{"compound": "barite (BaSO4)", "system": "(100) facet, 13.3 Å slab", "method": "LDA", "CBM depth below vacuum [eV]": 0.91}
{"compound": "Bi2InS4Cl", "space_group": "C2/m", "system": "(010) surface, 5.8 Å film", "method": "LDA", "CBM depth below vacuum [eV]": 4.45}
{"compound": "MnNi2S6", "space_group": "C2/m", "system": "sheet, 2 layers", "method": "MS1", "CBM depth below vacuum [eV]": 5.41}
{"compound": "SnPt2Se6", "system": "free-standing 2D crystal", "method": "GGA-PBEsol", "CBM depth below vacuum [eV]": 4.23}
{"compound": "Ga5NP4", "space_group": "Imm2, #44", "system": "(100) facet, 3.7 Å slab", "method": "r²SCAN", "CBM depth below vacuum [eV]": 3.63}
{"compound": "CaHgO2", "space_group": "P63/mmc, #194", "system": "(11-20) facet, 7.1 Å slab", "method": "GGA-PBEsol", "CBM depth below vacuum [eV]": 2.57}
{"compound": "KBr3", "space_group": "R-3m, #166", "system": "(10-10) facet, 10.7 Å slab", "method": "r²SCAN", "CBM depth below vacuum [eV]": 4.29}
{"compound": "PtBiSe", "space_group": "P213, #198", "system": "(001) facet, 6.4 Å slab", "method": "HSE", "remark": "doubtful: this k-mesh is coarse for a metal", "CBM depth below vacuum [eV]": 4.19}
{"compound": "Th2Al2C3", "space_group": "Pnnm", "system": "(010) surface, 5.8 Å film", "method": "r²SCAN+SOC", "CBM depth below vacuum [eV]": 3.06}
{"compound": "BaMgO2", "space_group": "Pnma, #62", "system": "(001) facet, 12.0 Å slab", "method": "HSE", "CBM depth below vacuum [eV]": 1.46}
{"compound": "InS", "system": "free-standing 2D crystal", "method": "PBEsol+D3(BJ)", "CBM depth below vacuum [eV]": 4.43}
{"compound": "ZrPbO4", "space_group": "I41md, #109", "system": "(110) facet, 7.4 Å slab", "method": "GGA-PBEsol", "CBM depth below vacuum [eV]": 6.38}
{"compound": "MgMn2F6", "space_group": "R-3", "system": "(0001) surface, 10.1 Å film", "method": "PBEsol+U+SOC", "CBM depth below vacuum [eV]": 3.48}
{"compound": "NaSrBi", "space_group": "P-62m, #189", "system": "(10-10) facet, 14.4 Å slab", "method": "GGA-PBEsol", "CBM depth below vacuum [eV]": 2.72}
{"compound": "Zr2SeTe3", "system": "sheet", "method": "WC", "CBM depth below vacuum [eV]": 4.97}
{"compound": "K2PtH4", "space_group": "P42/mnm, #136", "system": "(100) facet, 13.9 Å slab", "method": "MS2", "CBM depth below vacuum [eV]": 1.57}
{"compound": "Sn2PtS6", "space_group": "C2/m, #12", "system": "free-standing 2D crystal, thickness 1 layer", "method": "optB88-vdW", "CBM depth below vacuum [eV]": 4.93}
{"compound": "CsAsF4", "space_group": "C2, #5", "system": "(100) facet, 11.4 Å slab", "method": "r²SCAN", "CBM depth below vacuum [eV]": 1.84}
{"compound": "Pb3SnSSe3", "space_group": "Cm, #8", "system": "(010) facet, 4.2 Å slab", "method": "GGA-PBEsol", "CBM depth below vacuum [eV]": 3.31}
{"compound": "Ca2PbBr6", "space_group": "C2/m, #12", "system": "free-standing 2D crystal, 2-layer", "method": "HSE06+D3", "CBM depth below vacuum [eV]": 3.19}
{"compound": "Cu2InGaSe2Te2", "space_group": "C2", "system": "(100) surface, 5.9 Å film", "method": "r²SCAN", "CBM depth below vacuum [eV]": 3.87}
{"compound": "Sc2Bi2Sb2Te9", "space_group": "Cm", "system": "sheet, 1 layer", "method": "vdW-DF-cx", "CBM depth below vacuum [eV]": 4.20}
{"compound": "La2PbI2", "space_group": "P-3m1, #164", "system": "free-standing 2D crystal, 3-layer", "method": "HISS+SOC", "CBM depth below vacuum [eV]": 4.07}
{"compound": "ordered W0.6Mo0.4S2", "space_group": "Cm, #8", "system": "free-standing 2D crystal, thickness 1 layer", "method": "N12", "CBM depth below vacuum [eV]": 3.96}